Within MACE-MPA-0+D3(BJ) (machine-learned potential), CdTl3InAs4Se [R3m] is found to have a Hill-averaged shear modulus GH of 11.51 GPa, a Young's modulus (Voigt–Reuss–Hill average) of 32.12 GPa, a C11 of 71.63 GPa, a C12 of 44.53 GPa, a C13 of 38.74 GPa and a C33 of 72.61 GPa.

Si3C2Ge [P3m1] was studied in MACE-MPA-0 (machine-learned potential), where its Hill-averaged shear modulus GH equals 43.29 GPa, its Young's modulus (Voigt–Reuss–Hill average) equals 113.1 GPa, its C11 equals 124.0 GPa, its C12 equals 47.64 GPa, its C13 equals 86.92 GPa and its C33 equals 285.6 GPa.

Within PET-OMat-S (machine-learned potential), MnNiZn2 [P4/mmm] is found to have a Hill-averaged shear modulus GH of 57.03 GPa, a Young's modulus (Voigt–Reuss–Hill average) of 147.2 GPa, a C11 of 182.9 GPa, a C12 of 71.88 GPa, a C13 of 102.5 GPa and a C33 of 135.5 GPa.

Within GFN1-xTB (tight binding), GeSi11 [P-4m2] is found to have a Hill-averaged shear modulus GH of 45.61 GPa, a Young's modulus (Voigt–Reuss–Hill average) of 115.7 GPa, a C11 of 151.0 GPa and a C12 of 37.71 GPa.

Within GFN1-xTB (tight binding), zinc-blende Si0.5Ge0.5 [F-43m] is found to have a Hill-averaged shear modulus GH of 39.08 GPa, a Young's modulus (Voigt–Reuss–Hill average) of 100.1 GPa, a C11 of 114.3 GPa, a C12 of 57.34 GPa, a C44 of 48.29 GPa and a νH of 0.281.

Ba3PbS2O10 [Cm] was studied in SevenNet-l3i5 (machine-learned potential), where its Hill-averaged shear modulus GH equals 8.45 GPa, its Young's modulus (Voigt–Reuss–Hill average) equals 23.30 GPa, its maximum zone-centre vibrational frequency of the computational cell equals 1099 cm^-1, its enthalpy of mixing ΔH_mix from the C2/m end members Pb2SO5 and Ba2SO5 equals -58.91 meV/atom, its νH equals 0.378 and its polycrystalline longitudinal sound velocity equals 2.994 km s⁻¹.

ordered Mg0.75Zn0.25F2 [Immm] was studied in DFT (PBEsol), where its Hill-averaged shear modulus GH equals 46.18 GPa, its Young's modulus (Voigt–Reuss–Hill average) equals 120.2 GPa, its maximum zone-centre vibrational frequency of the computational cell equals 506.4 cm^-1, its enthalpy of mixing ΔH_mix from the P42/mnm end members MgF2 and ZnF2 equals 1.138 meV/atom, its νH equals 0.302 and its polycrystalline longitudinal sound velocity equals 6.717 km s⁻¹.

CdMnS2 [Pmn21] was studied in SevenNet-l3i5 (machine-learned potential), where its Hill-averaged shear modulus GH equals 12.41 GPa and its Young's modulus (Voigt–Reuss–Hill average) equals 34.75 GPa.